Calculated properties

r²SCAN gives LiSr$_2$Pt$_4$Ge$_3$ [P$\bar{4}$m2] a N(E$_F$) with SOC of 0.50 per eV per atom.
HSE06 predicts that Cs$_2$AgHgF$_6$ [I4/mmm] has a maximum absolute local magnetic moment on Ag (atomic-sphere integration) of 0.59 μB.
r²SCAN gives ScCu4Si2 [R-3m] a g(E$_F$) of 0.38 per eV per atom.
r²SCAN predicts that PdAu$_2$In$_2$ [R$\bar{3}$m] has an electron occupation of the 4d subshell per palladium atom of 9.4, a band center ε_4d − E$_F$ of occupied Pd states of -3.09 eV, an electron occupation of the 5d subshell per gold atom of 9.7, a band center ε_5d − E$_F$ of occupied Au states of -5.02 eV, an electron occupation of the 5s subshell per indium atom of 1.1 and a band center ε_5s − E$_F$ of occupied In states of -6.38 eV.